First-principles data

Task: estimate the LAK on r2SCAN geometries result for an O atom (bonded to 2 In and 1 Ga; 3.97 Å from the defect) at interstitial H (charge -1; as H on metal; nearest metals Ga at 1.6 Å, Zn at 2.0 Å, Zn at 2.4 Å, Ga at 3.1 Å and Zn at 3.1 Å) in a-InGaZnO4 (cooling rate 3 K/ps) (remark: such values missed their lab check; a learned potential made the glass; usually not the lowest form at this charge).
Answer: ¹⁷O quadrupole coupling C_Q (eQV_zz/h) -4.77 MHz